We ran r²SCAN on triclinic CePt5Sb (cerium platinum antimonide) (#2) and found that its worst-axis resistivity scaling figure of merit ρ0 × λ is 55.3 ×10⁻¹⁶ Ω m².

We ran r²SCAN on monoclinic Ti6C3P (#11) and found that its nearest-neighbour bond length d(Ti–C) is 2.09 Å and its nearest-neighbour bond length d(Ti–P) is 2.46 Å.

When VCrRh2 (P4/mmm) is calculated with r²SCAN, the net magnetic moment μ is 0.00 μB per atom.

We ran r²SCAN+rVV10 on K2NbBr6 (P21/c) and found that its average K Bader charge is 0.86 e, its average Nb Bader charge is 1.97 e and its average Br Bader charge is -0.62 e.